First-principles data

| crystal | space group | case | theory | result |
|---|---|---|---|---|
| InGa₃Al₄N₈ | P3m1, no. 156 | - | HSE | calculated smallest valence-to-conduction band gap at the same k-point 2.638 eV; hole effective mass (harmonic mean over directions) 0.821 m_0 |
| carbon bisulfide | Cmce, no. 64 | at 4 GPa | HSE06+D3(BJ) | V/N 19.6 Å³/atom |
| Li3AuI4 | Amm2 | - | GGA-PBEsol | wavenumber of the lowest-lying optical phonon at the Brillouin zone centre (negative if imaginary) 14.41 cm⁻¹; orientationally averaged electronic relative permittivity εr,∞ 4.328; orientationally averaged refractive index in the long-wavelength limit 2.080 |
| MnCoPd2 | C2/m | - | LDA | total magnetic moment per atom 1.44 Bohr magnetons per atom |